r²SCAN predicts that monoclinic Cs2WO2F4 [C2/m] has a mean nearest-neighbour (NN) distance of cesium for a coordination number of 12 of 3.230 Å.